We ran SevenNet-0 (machine-learned potential) on a neutral O interstitial in Sr2Sc2O5 (space group C2/m) (36-atom cell, from the pure elements) and found that its formation enthalpy is -0.04 eV.
When neutral V_O (site 1 of 3) in Ba₃LaTi₄O₁₂ (space group P4/mmm) (40-atom cell, μi = μi(pure element)) is calculated with DFT-HSE06 (remark: doubtful: it includes the strain energy of another functional's geometry), the formation enthalpy is 6.10 eV.
We ran DFT-r2SCAN on neutral V_Fe in Ba₃TiFe₂O₉ (space group P3̄m1) (30-atom cell, μi = μi(pure element)) and found that its formation enthalpy is 6.60 eV.
When neutral V_Sn in Ca₂SnS₄ (space group Ama2) (28-atom cell, μi = μi(pure element)) is calculated with DFT-PBEsol, the formation enthalpy is 3.25 eV.
We ran DFT-PBEsol on neutral V_Sr in Sr₂Ag₂ZrS₅ (space group C2/m) (30-atom cell, μi = μi(pure element)) and found that its formation enthalpy is 5.57 eV.
We ran DFT-r2SCAN on a neutral Sr vacancy in SrFe2P4 (space group I4/mmm) (28-atom cell, from the pure elements) and found that its formation enthalpy is 3.60 eV.
We ran r2SCAN+rVV10 on neutral V_Zn (site 2 of 4) in YSc₃Zn₈ (space group P3m1) (36-atom cell, μi = μi(pure element)) and found that its formation enthalpy is 1.95 eV.
When neutral V_Rh (next to 8 Rh and 4 Ru) in RuRh₅Pd₂ (space group I4/mmm) (32-atom cell, μi = μi(pure element)) is calculated with MACE-MPA-0 (machine-learned potential), the formation enthalpy is 1.99 eV.
When neutral V_Pb in YbPb (space group P4/mmm) (Pb-rich limit, 32-atom supercell) is calculated with DFT-PBEsol, the formation enthalpy is 1.57 eV.
We ran vdW-DF3-opt2 on neutral Ge_Ru in MgRuCoGe (space group F4̄3m) (32-atom cell, μi = μi(pure element)) and found that its formation enthalpy is 1.29 eV.
When neutral Seᵢ in Ag₃VSe₄ (space group P4̄3m) (32-atom cell, μi = μi(pure element)) is calculated with DFT-PBEsol, the formation enthalpy is 1.21 eV.
We ran PET-OMat-S (machine-learned potential) on neutral V_Au (next to 4 Bi, 3 In and 1 Sb) in Au₄In₄Bi₃Sb (space group Cm) (36-atom cell, μi = μi(pure element)) and found that its formation enthalpy is 0.60 eV.
When neutral Ni_Zn in Zr₃Ir₂NiZn₂Ga (space group Cm) (27-atom cell, μi = μi(pure element)) is calculated with vdW-DF-C09 (remark: doubtful: it includes the strain energy of another functional's geometry), the formation enthalpy is 0.63 eV.
We ran PET-OMat-S (machine-learned potential) on neutral V_Si (4-fold site) in YIrPtSi₂ (space group P4/nmm) (40-atom cell, μi = μi(pure element)) and found that its formation enthalpy is 1.16 eV.
When neutral V_Ge in ordered Si₀.₅Ge₀.₁₂₅Sn₀.₃₇₅ (space group Pmm2) (32-atom cell, μi = μi(pure element)) is calculated with MACE-MPA-0 (machine-learned potential), the formation enthalpy is 1.06 eV.
We ran DFT-r2SCAN on neutral v_Hf (site 2 of 2) in Hf₂TiVO₈ (space group Pmmm) (36-atom cell, μi = μi(pure element)) (remark: doubtful) and found that its formation enthalpy is 12.46 eV.
When neutral V_Ru (14-fold site) in TiRu₄NiAl₂ (space group R3̄m) (32-atom cell, μi = μi(pure element)) is calculated with DFT-r2SCAN, the formation enthalpy is 2.11 eV.
When a neutral O vacancy (next to 1 Li and 2 Ti) in LiScTi2O6 (space group Pmc21) (40-atom cell, from the pure elements) is calculated with DFT-HSE06, the formation enthalpy is 5.95 eV.
We ran DFT-PBEsol on neutral V_Ir (site 2 of 2) in Mg₃Ir₂ZnSi₂ (space group P3m1) (32-atom cell, μi = μi(pure element)) (remark: doubtful) and found that its formation enthalpy is 3.53 eV.
When neutral Siᵢ in Zr₃TiWSi₃ (space group P6̄c2) (32-atom cell, μi = μi(pure element)) is calculated with OFR2 (remark: doubtful: it includes the strain energy of another functional's geometry), the formation enthalpy is 0.14 eV.
When neutral V_Al (site 1 of 2) in Mo₁₂IrNiAl₂ (space group Pmm2) (32-atom cell, μi = μi(pure element)) is calculated with DFT (LDA) (remark: doubtful: it includes the strain energy of another functional's geometry), the formation enthalpy is 4.25 eV.
We ran DFT-r2SCAN on neutral V_S (next to 1 Ca, 1 Sr and 2 Y) in SrCaY₄S₈ (space group R3m) (28-atom cell, μi = μi(pure element)) and found that its formation enthalpy is 5.00 eV.
When neutral V_S in ScAsS (space group P4/nmm) (48-atom cell, μi = μi(pure element)) is calculated with DFT-HSE06 (remark: doubtful: it includes the strain energy of another functional's geometry), the formation enthalpy is 3.51 eV.
When neutral V_O (site 3 of 3) in Ba₂LaRuO₆ (space group P1̄) (30-atom cell, μi = μi(pure element)) is calculated with vdW-DF (remark: not the ground state; doubtful: it includes the strain energy of another functional's geometry), the formation enthalpy is 4.12 eV.